Calculated properties

rhombohedral Nb<sub>5</sub>TaN<sub>6</sub> in R32
functional: r²SCAN
density of electronic states g(E) within roughly 0.4 eV on either side of the Fermi level: 0.090 states/eV per atom

Ga<sub>2</sub>Ca, (10-10) film, approximately 8 Å thick
functional: r²SCAN
remark: doubtful
density of electronic states g(E) within roughly 0.2 eV on either side of the Fermi level: 0.686 states/eV per atom

γ-triphosphorus pentanitride in Imm2, (100) facet, 3.9 Å slab
functional: PBEsol
remark: doubtful: the gap is so narrow that the bands may be crossed or inverted
calculated electronic band gap: 0.05 eV
measured: P3N5 (amorphous): optical gap 5.1 eV (film, approximate value)

cubic nickel disilicide (NiSi<sub>2</sub>) in Fm-3m, point defect V<sub>Ni</sub><sup>0</sup>, supercell of 24 atoms
functional: PBEsol
density of electronic states g(E) within roughly 0.4 eV on either side of the Fermi level: 0.287 states/eV per atom

germanium dioxide (GeO<sub>2</sub>), (001) film, approximately 7 Å thick
functional: PBE
electron affinity χ: 6.60 eV

Zn3CdTe2Se2 in Fmm2
functional: PBE
v<sub>L</sub> (polycrystal): 3.726 km s⁻¹
transverse acoustic velocity v<sub>T</sub> in polycrystalline form: 1.978 km s⁻¹
elastic-constant Debye temperature T<sub>D</sub>: 216.8 K

diamond cubic silicon in Fd-3m, (111) facet, 18.8 Å film with H-terminated surfaces
functional: HSEsol
electron affinity χ: 3.75 eV

MgAgAs-type SnAuSc, (110) facet, 20.7 Å slab
functional: PBE
calculated electronic band gap: 0.00 eV

rhombohedral Pb<sub>3</sub>BiK<sub>2</sub> in R-3m
functional: LDA
remark: doubtful: it includes the strain energy of another functional's geometry
E<sub>f</sub>: -0.27 eV atom⁻¹

trigonal AlGaInN<sub>3</sub> in P3m1, (11-20) facet, 4.9 Å slab
functional: PBE+D3
remark: doubtful: it includes the strain energy of another functional's geometry
surface energy γ: 1.80 J/m2

cubic AlCu<sub>2</sub>Ni in F-43m
functional: r²SCAN
E<sub>f</sub>: -0.27 eV atom⁻¹

orthorhombic SnTiS<sub>4</sub> in Imma, (110) facet, 7.5 Å slab
functional: PBE
calculated direct band gap: 0.641 eV

B1 calcium sulfide, (001) facet, 11.3 Å slab
functional: HSE06
electron affinity χ: 1.95 eV

beta-Si3N4 in P63/m, Al substituting for Si, 1 in 12
functional: mBJ
remark: doubtful
net μ<sub>spin</sub> per cell: 0.983 Bohr magnetons

ScAl3N4 in Pm-3m
functional: PBEsol
elastic-constant Debye temperature T<sub>D</sub>: 1079 K

triclinic Pb<sub>3</sub>SnGe<sub>4</sub>Si<sub>4</sub> in P1
functional: PET-MAD-S 1.6 (machine-learned potential)
compression modulus: 55 GPa

Cu2Sb-type manganese aluminum germanide, (001) facet, 11.7 Å slab
functional: PET-OMat-S (machine-learned potential)
surface energy γ: 1.11 J/m2

cubic HgY in Pm-3m, point defect O<sub>i</sub><sup>0</sup>, 32-atom simulation cell, Y-rich chemical potentials
functional: SevenNet-0 (machine-learned potential)
formation energy: -3.00 eV

rhombohedral ordered Hf<sub>0.5</sub>Zr<sub>0.5</sub>C in R-3m
functional: PBE
remark: doubtful: it includes the strain energy of another functional's geometry
E<sub>f</sub>: -0.96 eV atom⁻¹

wurtzite MgS in P63mc, (10-10) surface, 13.9 Å film
functional: LDA
electron affinity χ: 3.40 eV

alpha-lithium aluminate in R-3m, point defect P<sub>O</sub>, biaxially strained by -0.75% in the (0001) plane ({111} in cubic notation), substituted fraction 1/14
functional: PBEsol
a: 2.782 Å
lattice constant c: 14.91 Å
average bond length at the dopant site (6 nearest neighbors): 2.253 Å
per-atom volume change ΔV/V<sub>0</sub>: 4.870 %

chalcopyrite copper indium telluride, (110) facet, 8.7 Å slab
functional: PBEsol
valence band maximum below the vacuum level: 4.73 eV

rhombohedral alumina (Al<sub>2</sub>O<sub>3</sub>) in R3m, (11-20) facet, 4.5 Å slab
functional: r²SCAN
electron affinity χ: 3.03 eV
measured: Al2O3 (amorphous): electron affinity 3 eV

Sb<sub>3</sub>GaSe<sub>4</sub>Te<sub>2</sub>, sheet
functional: PBEsol
remark: doubtful
valence band maximum below the vacuum level: 4.82 eV